Calculated properties

crystal & system & functional & remark & shift of the vacuum level by the adsorbate (relative to the adsorbate-free surface) [eV] \\
\hline
pristine surface of amorphous HfO2 & reacted HF (split into F (on Hf) and H (on O)), adsorbate coverage of 0.84 per nm² & r2SCAN on r2SCAN+rVV10 geometries & one small patch, and a learned potential made the glass; other products may be lower & -0.03 \\